DFT results

[r²SCAN] Cr at the Σ13 (510) symmetric tilt grain boundary about [001] in bcc Mo, solute swapped for a Mo atom 2.2 Å from the plane of the boundary, one per 0.76 nm² of boundary area (remark: this method missed its lab check): energy of the segregated solute minus that of the solute on a substitutional site in bulk Mo = -0.02 eV